Simulation summary

When the reaction Ge-H* + SiMe3(NMe2) → Ge-SiMe3* + HNMe2 (SiMe3(NMe2) = (dimethylamino)trimethylsilane) on Si0.5Ge0.5(100), with OH on each dimer's Si and H on its Ge, on alternate sides of the row (1.22 nm² cell) is calculated with r2SCAN+rVV10 (remark: this method missed its lab check on barriers; one random arrangement of the alloy), the transition-state energy relative to the adsorbed state is 1.19 eV and the E_TS relative to the separated reactants is 0.32 eV.

We ran rev-vdW-DF2//r2SCAN+rVV10 on the reaction Si-H* + HfCl4 → Si-Cl* + HfHCl3 on β-Si3N4(0001) surface terminated with 6.0 Si-H and 6.0 NH groups per nm² (in-plane cell area 1.50 nm²) (remark: r2SCAN+rVV10 missed its lab check on barriers) and found that its transition-state energy relative to the adsorbed state is 1.56 eV and its E_TS relative to the separated reactants is 0.99 eV.